* diamond cubic Si in Fd-3m, In on Si's site next to In on Si's site, charge -1, spin 1/2, about D3d symmetry: PBEsol on HSE06 geometries net spin on all the In atoms 0.40 electrons, net spin on all the Si atoms 0.60 electrons
* dissociative (e,2e) reaction of gas-phase WClBr4 leading to neutral WBr4 and the Cl⁺ ion: B2GP-PLYP-D3(BJ)//ωB97X-D3(BJ) (remark: not checked against measurements) thermochemical threshold energy at 0 K 15.71 eV
* NbRh3 in P63/mmc, r2SCAN structure: r2SCAN meta-GGA product ρλ of resistivity and mean free path (constant mean free path, along a) 9.89 ×10⁻¹⁶ Ω m², product ρλ of resistivity and mean free path (constant mean free path, along c) 8.11 ×10⁻¹⁶ Ω m², product ρλ of resistivity and mean free path (constant mean free path, from the conductivity's mean over directions) 9.22 ×10⁻¹⁶ Ω m²
* gas-phase dissociation ReO3(OMe) → ReO3 + OCH3: PBE0-D3(BJ)//ωB97X-D3(BJ) (remark: not checked against measurements) bond dissociation energy at 0 K 4.11 eV
* SnS-type SnSe monolayer, biaxial strain ε = +4%, zero polar displacement, lattice fixed to that of the polar phase: DFT-LDA (remark: not checked against measurements) energy relative to the polar form 27.58 meV per 4-atom cell
* gas-phase metathesis of MoCl5 with SiH3N(CH3)2 to form Mo(N(CH3)2)Cl4 and SiH3Cl: transition-state theory with Eckart tunneling on ωB97M-V//ωB97X-D3(BJ) (remark: not checked against measurements; overstated, as the saddle lies below the reactants) log10 of the rate constant in cm³ molecule⁻¹ s⁻¹ (100 °C, high-pressure limit) -17.9, log10 of the rate constant in cm³ molecule⁻¹ s⁻¹ (200 °C, high-pressure limit) -17.7, log10 of the rate constant in cm³ molecule⁻¹ s⁻¹ (300 °C, high-pressure limit) -17.5, log10 of the rate constant in cm³ molecule⁻¹ s⁻¹ (400 °C, high-pressure limit) -17.3
* 2H-MoS2 in P63/mmc, Ge on S's site: DD-RSH-CAM distance from the Ge atom to its nearest neighbour, Mo (charge 0) 2.55 Å, displacement of the Ge atom from the lattice site (charge 0) 0.34 Å, distance from the Ge atom to its nearest neighbour, Mo (charge -1) 2.53 Å, displacement of the Ge atom from the lattice site (charge -1) 0.21 Å
* hydroxylated rutile SnO2(110) with 4.7 terminal OH and 4.7 bridging OH per nm², reaction O-H* + O-Sn(NMe2)3* → (O)2Sn(NMe2)2* + HNMe2 (later ligand exchange; following O-H* + Sn(NMe2)4 → O-Sn(NMe2)3* + HNMe2; the grafted Sn is bonded to one O and one OH of the surface), in-plane supercell area 1.29 nm²: RPBE//r2SCAN+rVV10 (remark: r2SCAN+rVV10 missed its lab check on barriers; a lower path may exist; sensitive to the slab's thickness) activation barrier 0.30 eV
* gaseous AlMe(NHMe), name: methyl(methylamido)aluminium: CCSD(T)//ωB97X-D3(BJ) (remark: not checked against measurements) vertical ionization energy 7.18 eV, adiabatic ionization energy 6.34 eV, vertical electron affinity 0.69 eV, adiabatic electron affinity 1.03 eV, anion vertical detachment energy 1.27 eV
* elementary step C2H5* → CH3* + CH2* on CoSi(100) with mixed Co/Si termination: harmonic transition-state theory on optB88-vdW//rev-vdW-DF2 (remark: the same calculation in rev-vdW-DF2 missed its lab check on barriers) log10 of the forward rate constant in s⁻¹ (200 °C) -1.0, log10 of the forward rate constant in s⁻¹ (300 °C) 1.4, log10 of the forward rate constant in s⁻¹ (400 °C) 3.1, log10 of the backward rate constant in s⁻¹ (300 °C, per site at unit coverages) 3.1
* a-SiCN:H with 39 at.% H (modeled as Si36N22C28H54), reaction Si-CH3 + CH3OH → Si-OCH3 + CH4 of one molecule with one Si-CH3 bond, one representative site, d(Si–C) = 1.86 Å, attacked Si bound to 3 N + 1 C, leaving C to 3 H + 1 Si, ∠Si–C–X = 109°, 112°, 113°: transition-state theory on r2SCAN+rVV10 (remark: not checked against measurements; the glass is a bond-switching model; no tunnelling or back reaction) log10 of the prefactor in s⁻¹ (including the zero-point term, 900 °C) 11.2
* decomposition step of surface-bound cyclic C(CHC)CCCHCHCH to cyclic C(CC)CCCHCHCH plus adsorbed H on Mo(321): RPBE//rev-vdW-DF2 activation barrier from the adsorbed reactant 1.07 eV
* polar Pca2₁ phase of ZrO2 with 6.25 cat.% Sc and compensating vacancies on 1.56% of O sites, film orientation (001), biaxial strain +3%, one Zr30Sc2O63 SQS, switching path: uniform, via Pbcm, oxygen through the cation planes: GGA-PBEsol (remark: not checked against measurements) switching barrier 144.5 meV per formula unit, energy of the reversed state relative to the start, with the dopants left in place 2.1 meV per formula unit, spontaneous polarization (half the charge switched along c) 71.5 μC/cm²
* Y11Ni4In9 in Cmmm, r2SCAN structure, axes c < a < b: HSE06 + Boltzmann transport with a constant relaxation time (remark: the same calculation in r2SCAN missed its lab check on Hall coefficients for a constant mean free path; the mean Hall coefficient's sign depends on the scattering that is assumed; so anisotropic that a polycrystal's value can lie far from the mean) ordinary weak-field Hall coefficient at 295 K (negative if electron-like) (field along a) -4.29 ×10⁻¹⁰ m³/C, ordinary weak-field Hall coefficient at 295 K (negative if electron-like) (field along b) -3.95 ×10⁻¹⁰ m³/C, ordinary weak-field Hall coefficient at 295 K (negative if electron-like) (field along c) 4.86 ×10⁻¹⁰ m³/C, ordinary weak-field Hall coefficient at 295 K (negative if electron-like) (averaged over directions) -1.13 ×10⁻¹⁰ m³/C
* an isolated pair of neutral W and Hg atoms, lowest electronic state found, classical scattering by the repulsive part of the potential, by centre-of-mass energy: scalar-relativistic LDA (remark: not checked against measurements) momentum-transfer cross section (at 100 eV) 5.68 Å², momentum-transfer cross section (at 300 eV) 3.75 Å², momentum-transfer cross section (at 1000 eV) 2.24 Å², momentum-transfer cross section (at 3000 eV) 1.32 Å²
* SbH3 adsorbate on the clean (111) surface of copper, non-dissociative adsorption, θ = 1.14 nm⁻²: rev-vdW-DF2 (remark: the same calculation in r2SCAN+rVV10 missed its lab check; at best metastable, as a reacted form is lower in r2SCAN+rVV10) adsorption energy (negative if bound) -0.66 eV
* the reaction CHCHC(O)CHC* → CCHC(O)CHC* + H* on Ru(0001): harmonic transition-state theory on RPBE//rev-vdW-DF2 log10 of the forward rate constant in s⁻¹ (200 °C) 11.1, log10 of the forward rate constant in s⁻¹ (300 °C) 11.5, log10 of the forward rate constant in s⁻¹ (400 °C) 11.8, log10 of the backward rate constant in s⁻¹ (300 °C, per site at unit coverages) 8.4
* isolated Pd adatom on clean m-HfO2(-111), adsorbed without reacting with the surface: rev-vdW-DF2 (remark: the same calculation in r2SCAN+rVV10 missed its lab check) binding energy against the free atom (positive if bound) 2.05 eV
* solid In(C7H13N2)(Me)2 (C7H13N2 has SMILES CN=C(C)C=C(C)[N-]C), molecular crystal, space group P21212, hypothetical packing copied from the Al analogue: r2SCAN+rVV10//rev-vdW-DF2 (remark: the same calculation in rev-vdW-DF2 missed its lab check on differences between like compounds; melting and decomposition are ignored; the real compound may be bridged, and far less volatile; a very soft mode may overstate the entropy and pressure) log10 of the vapor pressure in Pa (25 °C) -0.8, log10 of the vapor pressure in Pa (75 °C) 1.7, log10 of the vapor pressure in Pa (125 °C) 3.5, sublimation temperature at a vapor pressure of 1 Torr 359 K
* In in place of Ga at the 180° domain wall on (10-10) in wurtzite GaN, the zigzag inversion boundary IDB*, charge 0, one defect per 99 Å² of wall, wall moving held flat: r2SCAN+rVV10 (remark: not checked against measurements) barrier for the wall to step through the defect (easier direction) 3.564 eV, barrier for the wall to step through the defect (harder direction) 3.647 eV, highest overall climb for the wall to pass the defect (easier direction) 3.665 eV, highest overall climb for the wall to pass the defect (harder direction) 3.672 eV, barrier for the same area of wall without the defect 3.439 eV
* O-atom loss on electron ionization of gaseous AsO2Cl (products: AsOCl⁺ + O + 2 e⁻): PBE0-D3(BJ)//ωB97X-D3(BJ) (remark: not checked against measurements) thermochemical threshold energy at 0 K 13.34 eV
* gaseous triethylphosphine (PEt3), C atom (bonded to 3 H and C; one of 3 alike), isolated molecular species: RPBE ΔSCF on r2SCAN+rVV10 geometries core-level C 1s binding energy (from the vacuum level, calibrated to one measured line) 290.43 eV, core-level C 1s binding-energy shift (relative to C bonded to 4 H in gaseous CH4) -0.41 eV
* gaseous TiF2Cl2, name: dichlorodifluorotitanium: B2GP-PLYP-D3(BJ)//ωB97X-D3(BJ) vertical ionization energy 12.19 eV
* Co in P63/mmc, randomly distributed P_Co substitutional defects, c = 3.1/100 per lattice site, FM starting guess: GGA-PBEsol root-mean-square displacement of the atoms from their lattice sites 0.02 Å, largest principal strain against the perfect crystal at equal volume (in any cell, uncertain by up to 2 points) 0.2 %